First-principles data

WTlKF6 (P-31c, trigonal)
functional: r²SCAN+U shifted to the HSE06 gap
ordinary index n_o at 589 nm (E ⊥ c): 1.63
refractive index along the c axis at 589 nm: 1.62

Ba2MgAg (Cmcm)
functional: r2SCAN
single-crystal elastic constant C44: 10.6 GPa
single-crystal elastic constant C55: -0.1 GPa
single-crystal elastic constant C66: 6.1 GPa

Ga3Nb2Sc4C3 (C2/c, monoclinic)
functional: r2SCAN
EFG tensor eigenvalue V_zz for Nb: 2.77 ×10²¹ V/m²
niobium electric field gradient (EFG) asymmetry parameter: 0.32
Nb quadrupolar coupling constant C_Q (absolute value): 21.4 MHz
maximum niobium nuclear quadrupole resonance (NQR) frequency: 3.54 MHz

HfCu2Cl6 (C2/c, monoclinic)
functional: r²SCAN+rVV10
mean Bader charge on copper atoms: 0.55 e
mean Bader charge on hafnium atoms: 2.45 e
mean Bader charge on chlorine atoms: -0.59 e

Y2CrZnC (P4/mmm)
functional: r2SCAN
avg. Im ε_inter for λ from 800 to 2500 nm: 20

AlNi6Sc2 (P-3m1, trigonal)
functional: r2SCAN
density of states at the Fermi energy: 0.55 per eV per atom

Co2FeW (P4/mmm, tetragonal)
functional: r2SCAN
mean Bader charge on tungsten atoms: 0.63 e
mean Bader charge on iron atoms: 0.09 e
mean Bader charge on cobalt atoms: -0.36 e

Au2NbVS4 (P-6m2)
functional: r2SCAN
formation energy: -0.89 eV per atom